When the ordered Ta0.25Nb0.75C (11-20) surface (R-3m) (6.3 Å film) is calculated with r2SCAN (remark: doubtful: it includes the strain energy of another functional's geometry), the surface energy γ is 3.3 J/m^2.
When the Ta6Mo (001) surface (C2/m) (14.5 Å film) is calculated with PBEsol, the surface energy γ is 3.1 J/m^2.
When the AgInTe2 chalcopyrite (110) surface (9.0 Å film) is calculated with PET-MAD-S 1.6 (machine-learned potential), the surface energy γ is 0.3 J/m^2.
We ran rigid-ion Morse (force field) on the (0001) surface of Gd2O3 (R-3c) (10.1 Å film) and found that its surface energy γ is 1.3 J/m^2.
We ran WC on the (11-20) surface of KO3Br (R3m) (8.9 Å film) (remark: doubtful: it includes the strain energy of another functional's geometry) and found that its surface energy γ is 0.1 J/m^2.
When the wurtzite AlSb (11-20) surface (4.4 Å film) is calculated with LAK (remark: doubtful: it includes the strain energy of another functional's geometry), the surface energy γ is 0.5 J/m^2.
We ran PBE on the ordered CoGe0.5Si0.5 (001) surface (P21) (13.7 Å film) and found that its surface energy γ is 1.8 J/m^2.
When the (010) surface of TiTa (Cmmm) (11.5 Å film) is calculated with EAM (force field), the surface energy γ is 1.7 J/m^2.
When the (100) surface of TiZrO4 (P-421m) (7.2 Å film) is calculated with PET-OMat-S (machine-learned potential), the surface energy γ is 0.9 J/m^2.
We ran PET-MAD-S 1.6 (machine-learned potential) on the HfZr2TiO8 (010) surface (Cmmm) (3.4 Å film) and found that its surface energy γ is 2.1 J/m^2.
When the ordered ZnS0.8Se0.2 (100) surface (Imm2) (5.7 Å film) is calculated with r2SCAN, the surface energy γ is 0.6 J/m^2.
When the (001) surface of C49 TiSi2 (Cmcm) (8.8 Å film) is calculated with PET-OMAD-S (machine-learned potential), the surface energy γ is 1.8 J/m^2.
When the TaWMo (110) surface (Fmm2) (3.9 Å film) is calculated with RPBE (remark: doubtful: it includes the strain energy of another functional's geometry), the surface energy γ is 3.1 J/m^2.
When the BiPd (10-10) surface (P63/mmc) (3.7 Å film) is calculated with PBE (remark: doubtful: it includes the strain energy of another functional's geometry), the surface energy γ is 0.5 J/m^2.
When the In4P2AsSb (010) surface (Cm) (6.4 Å film) is calculated with PET-OMat-S (machine-learned potential), the surface energy γ is 0.5 J/m^2.
We ran PBE on the ScNbC2 (11-20) surface (R-3m) (6.4 Å film) and found that its surface energy γ is 2.8 J/m^2.
We ran MACE-MPA-0+D3(BJ) (machine-learned potential) on the LiMgN (001) surface (Pnma) (7.5 Å film) and found that its surface energy γ is 2.3 J/m^2.
We ran PBE on the (100) surface of ScCu3 (I4/mmm) (7.9 Å film) and found that its surface energy γ is 1.3 J/m^2.
We ran r2SCAN on the (010) surface of TiMoGe2 (P-6m2) (9.1 Å film) (remark: doubtful: it includes the strain energy of another functional's geometry) and found that its surface energy γ is 1.7 J/m^2.
When the Ni2Ge (010) surface (Pnma) (5.7 Å film) is calculated with PBEsol, the surface energy γ is 1.8 J/m^2.
We ran PET-MAD-S 1.6 (machine-learned potential) on the TiW2 (100) surface (C2/m) (3.9 Å film) and found that its surface energy γ is 3.2 J/m^2.
We ran PET-OMAD-S (machine-learned potential) on the (001) surface of CdIn2 (C2/m) (22.8 Å film) (remark: doubtful) and found that its surface energy γ is 0.4 J/m^2.
When the CoPtSi4 (11-20) surface (R-3m) (3.9 Å film) is calculated with SevenNet-l3i5 (machine-learned potential), the surface energy γ is 1.3 J/m^2.
When the ordered Mg0.5Cd0.5Te (11-20) surface (P3m1) (6.9 Å film) is calculated with WC (remark: doubtful: it includes the strain energy of another functional's geometry), the surface energy γ is 0.3 J/m^2.
When the L12 Pd3Au (111) surface (Pm-3m) (9.1 Å film) is calculated with EAM (force field), the surface energy γ is 1.4 J/m^2.
When the RuNiAgAl2 (110) surface (I4mm) (4.2 Å film) is calculated with PBE (remark: doubtful: it includes the strain energy of another functional's geometry), the surface energy γ is 1.7 J/m^2.
When the PtSb2 (10-10) surface (P-3m1) (6.9 Å film) is calculated with PBE+D3(BJ)-ATM+SOC (remark: doubtful: it includes the strain energy of another functional's geometry), the surface energy γ is 1.0 J/m^2.
When the CdZn4S3Te2 (11-20) surface (R3m) (8.3 Å film) is calculated with LDA (remark: doubtful: it includes the strain energy of another functional's geometry), the surface energy γ is 0.4 J/m^2.
When the AuCd-type MoIr (100) surface (11.1 Å film) is calculated with PBE, the surface energy γ is 2.5 J/m^2.
We ran r2SCAN on the PtAuSn8 (100) surface (C222) (12.9 Å film) (remark: doubtful: it includes the strain energy of another functional's geometry) and found that its surface energy γ is 0.6 J/m^2.
We ran PBEsol on the (110) surface of TiSnSe4 (Imma) (10.4 Å film) and found that its surface energy γ is 0.3 J/m^2.
When the Ti3Cr3S (010) surface (Cm) (11.4 Å film) is calculated with PBE (remark: doubtful: it includes the strain energy of another functional's geometry), the surface energy γ is 1.4 J/m^2.